Computed values

Q: What does DFT (r2SCAN) give for the (112̄0) face of IrO₃ (iridium trioxide) in R3̄c, No. 167 (film 12.0 angstroms in thickness)?
A: The mean nearest-neighbour distance is 1.848 angstrom, the slab thickness d between the centres of the outermost atoms is 12.61 angstrom and the smallest interatomic separation is 1.722 angstrom.

Task: estimate the hybrid DFT (HSE06) result for the (10-10) surface of MgHf2Ni4Al in P-3m1 (3.6 Å film).
Answer: density of states N(E) averaged over approximately EF ± 0.2 eV 0.526 states/eV per atom

Q: What does HSEsol give for the (110) face of Pb₃Se₂Te in P2/m, No. 10 (film 3.8 angstroms in thickness)?
A: The computed direct band gap is 0.780 eV.

Q: What does DFT (r2SCAN) give for La₄GeBiTe₂ in P2/m, No. 10?
A: The unit-cell parameter a is 7.968 angstrom, the unit cell dimension b is 4.579 angstrom and the lattice constant c is 7.982 angstrom.

Q: What does DFT (LDA) give for the (11-20) surface of Li2S in P63/mmc (5.8 Å film)?
A: The E_vac − E_VBM is 5.21 eV.

Task: estimate the hybrid DFT (HSE06) result for Cd₄MgS₃TeSe in Cm, No. 8.
Answer: formation energy per atom -0.82 eV per atom

Task: estimate the DFT (r2SCAN) result for the (112̄0) face of ordered In₀.₇₅Al₀.₂₅Sb in P3m1, No. 156 (film 6.8 angstroms in thickness).
Answer: E_vac − E_VBM 5.16 eV

Task: estimate the DFT (PBEsol) result for ordered Sc₈Se₀.₅S₀.₅ in P6̄2m, No. 189.
Answer: formation energy per atom -0.40 eV per atom